DFT results

HSE06 run on Au2HgS2Se2Si [Fmm2], lattice parameters set to Ag2HgSiS2Se2 values finished: computed minimum vertical band gap = 0.447 eV